[harmonic transition-state theory on RPBE//rev-vdW-DF2] the reaction SiHCl3* → SiCl3* + H* on Ni-terminated δ-Ni2Si(100) (axes b < a < c) precovered with 5.7 CO per nm², 1.05 nm² cell (remark: the layer rearranges into a higher form than its reference, and a lower one may exist; may be too fast, as any rise to the separated fragments isn't counted): decadic logarithm of the reactive sticking coefficient at 300 °C in the absence of blocking by the layer = -11.4